Simulation summary

r²SCAN with semicore states gives an O atom (bonded to 2 In and 1 Zn at 1.86 to 2.09 Å) in low-density amorphous InGaZnO4 (5.24 g/cm³) (defect-free, quenched sample 4) (remark: such values missed their lab check; a learned potential made the glass) a quadrupole coupling C_Q of ¹⁷O of -4.96 MHz.